First-principles data

low-density amorphous structure of InGaZnO4 at 5.53 grams per cubic centimetre, O atom (neighbours Zn at 1.98 Å (which has 4 O), Zn at 2.04 Å (3 O), In at 2.13 Å (4 O), In at 2.28 Å (5 O); 3.39 Å from the defect) at an O vacancy (charge +1; the missing O was bonded to 1 Ga and 2 Zn; nearest metals Ga at 1.6 Å, Zn at 1.9 Å, Ga at 3.0 Å, Zn at 3.2 Å and Ga at 3.7 Å) / LAK on r²SCAN geometries (remark: not checked against measurements; a learned potential made the glass; this form is never the stable one in HSE06) / isotropic ¹⁷O hyperfine coupling: -52.6 MHz / principal ¹⁷O hyperfine value (smallest in size): -43.0 MHz / principal ¹⁷O hyperfine value (middle in size): -43.1 MHz / principal ¹⁷O hyperfine value (largest in size): -71.8 MHz